Calculated properties

| crystal | symmetry | case | method | result | lab value |
|---|---|---|---|---|---|
| Co4Ni8Zn3Ga | Pm-3m | - | r²SCAN | mass per unit volume 8.89 g/cm^3; energy relative to the most stable decomposition products 110 meV per atom; cohesive energy Ec 4.02 eV atom⁻¹; electronic density of states at the Fermi level N(EF) 0.51 per eV per atom | - |
| Y4AuTe3 | Cmmm | - | r²SCAN+rVV10 | mass per unit volume 6.82 g/cm^3; energy relative to the most stable decomposition products 31 meV per atom; cohesive energy Ec 5.00 eV atom⁻¹; electronic density of states at the Fermi level N(EF) 0.62 per eV per atom | - |
| Ru3B4 | P63/mmc | - | r²SCAN | mass per unit volume 8.59 g/cm^3; energy relative to the most stable decomposition products 135 meV per atom; cohesive energy Ec 6.46 eV atom⁻¹; electronic density of states at the Fermi level N(EF) 0.31 per eV per atom | - |
| Sc3Zr3Si2P4S24Cl | P1 | - | r²SCAN+rVV10 | mass per unit volume 2.56 g/cm^3; energy relative to the most stable decomposition products 40 meV per atom; cohesive energy Ec 4.62 eV atom⁻¹ | - |
| ZnHfRuO6 | P-421m | - | r²SCAN | mass per unit volume 7.06 g/cm^3; cohesive energy Ec 5.42 eV atom⁻¹; electronic density of states at the Fermi level N(EF) 0.178 per eV per atom | - |
| Ti2C | P42/mnm | - | r²SCAN | mass per unit volume 4.54 g/cm^3; cohesive energy Ec 6.39 eV atom⁻¹; electronic density of states at the Fermi level N(EF) 0.624 per eV per atom | - |
| Hf2PNSe | P-3m1 | - | r²SCAN+rVV10 | mass per unit volume 9.07 g/cm^3; energy relative to the most stable decomposition products 50 meV per atom; cohesive energy Ec 6.49 eV atom⁻¹; electronic density of states at the Fermi level N(EF) 0.17 per eV per atom | - |
| AgAu5Se3 | P63/mcm | - | r²SCAN+rVV10 | mass per unit volume 11.68 g/cm^3; energy relative to the most stable decomposition products 170 meV per atom; cohesive energy Ec 3.28 eV atom⁻¹; electronic density of states at the Fermi level N(EF) 0.05 per eV per atom | - |
| CaMn2Co5 | P4/nmm | - | r²SCAN | mass per unit volume 5.88 g/cm^3; energy relative to the most stable decomposition products 234 meV per atom; cohesive energy Ec 3.90 eV atom⁻¹; electronic density of states at the Fermi level N(EF) 0.68 per eV per atom | - |
| Sr2Sc2O5 | Pnna | - | r²SCAN | mass per unit volume 4.54 g/cm^3; energy relative to the most stable decomposition products 118 meV per atom; cohesive energy Ec 6.25 eV atom⁻¹ | - |
| Mg2Al2O5 | Amm2 | - | r²SCAN | mass per unit volume 3.59 g/cm^3; energy relative to the most stable decomposition products 34 meV per atom; cohesive energy Ec 5.91 eV atom⁻¹ | - |
| Ca2CrSiO7·3H2O | R3 | - | r²SCAN+rVV10 | mass per unit volume 2.62 g/cm^3; energy relative to the most stable decomposition products 100 meV per atom; cohesive energy Ec 4.76 eV atom⁻¹ | - |
| MnIr2O5 | P63/mmc | - | r²SCAN+U | mass per unit volume 9.66 g/cm^3; energy relative to the most stable decomposition products 259 meV per atom; electronic density of states at the Fermi level N(EF) 0.54 per eV per atom | - |
| GaGeF7 | P21/c | no spin | r²SCAN+U+rVV10 | mass per unit volume 4.52 g/cm^3 | - |
| LiNO3 | R-3c | - | r²SCAN | mass per unit volume 2.42 g/cm^3; energy relative to the most stable decomposition products -268 meV per atom; cohesive energy Ec 4.01 eV atom⁻¹ | density 2.4 g/cm³ (298 K) |
| LaNbO | P4/nmm | - | r²SCAN | mass per unit volume 5.92 g/cm^3; energy relative to the most stable decomposition products 437 meV per atom; cohesive energy Ec 6.01 eV atom⁻¹; electronic density of states at the Fermi level N(EF) 0.45 per eV per atom | - |